First-principles data

Q: What does r2SCAN+rVV10 give for the gold niobium telluride AuNb₂Te₄ in C2/m?
A: The average interband contribution to Im(ε) in the 800–2500 nm range is 18.

Task: estimate the r2SCAN result for V5Ge2As in I4/mcm.
Answer: average interband contribution to Im(ε) in the 800–2500 nm range 35

Task: estimate the r2SCAN result for CaYPd8B2 in P6/mmm.
Answer: average interband contribution to Im(ε) in the 800–2500 nm range 34

Q: What does r2SCAN give for BaPd₄Bi₂ intermetallic in I4/mcm?
A: The average interband contribution to Im(ε) in the 800–2500 nm range is 20.

Q: What does r2SCAN give for Fe2GaSi in P4/mmm?
A: The average interband contribution to Im(ε) in the 800–2500 nm range is 8.1.

Q: What does r2SCAN+rVV10 give for YCo in R-3m?
A: The average interband contribution to Im(ε) in the 800–2500 nm range is 28.

Task: estimate the r2SCAN result for the scandium gold silicide Sc₂AuSi in Amm2.
Answer: average interband contribution to Im(ε) in the 800–2500 nm range 26

Q: What does r2SCAN give for ordered Mg₀.₅Zn₀.₅Au in I4̄m2?
A: The average interband contribution to Im(ε) in the 800–2500 nm range is 38.